{"compound": "SrCaGe", "space_group": "Pnma", "system": "(100) surface, 8.2 Å film", "method": "DFT-r2SCAN", "valence band maximum below the vacuum level [eV]": 2.22}
{"compound": "Al2InGaSe4", "system": "neutral Al vacancy (next to 1 In and 3 Se) in a sheet, supercell size: 32 atoms", "method": "DFT-PBE", "valence band maximum below the vacuum level [eV]": 5.71}
{"compound": "AlTaO4 (100) surface", "space_group": "C2/m", "system": "film 5.8 angstroms in thickness", "method": "DFT (LDA)", "valence band maximum below the vacuum level [eV]": 7.88}
{"compound": "MoSSe", "space_group": "Pnma", "system": "nanosheet, 3-layer", "method": "DFT (LDA)", "valence band maximum below the vacuum level [eV]": 5.38}
{"compound": "RbNaHI (110) surface", "space_group": "P4mm", "system": "film 9.2 angstroms in thickness", "method": "PBE+D3(BJ)", "valence band maximum below the vacuum level [eV]": 4.57}
{"compound": "MgZnF4", "space_group": "Cmmm", "system": "(100) surface, 16.8 Å film", "method": "DFT-PBE", "valence band maximum below the vacuum level [eV]": 8.89}
{"compound": "ordered Ga0.5Al0.5N (100) surface", "space_group": "Pmn21", "system": "film 4.8 angstroms in thickness", "method": "HSE06@PBE", "valence band maximum below the vacuum level [eV]": 6.34}
{"compound": "ordered Sn0.5Ge0.5S2", "system": "nanosheet", "method": "DFT-PBEsol", "valence band maximum below the vacuum level [eV]": 6.48}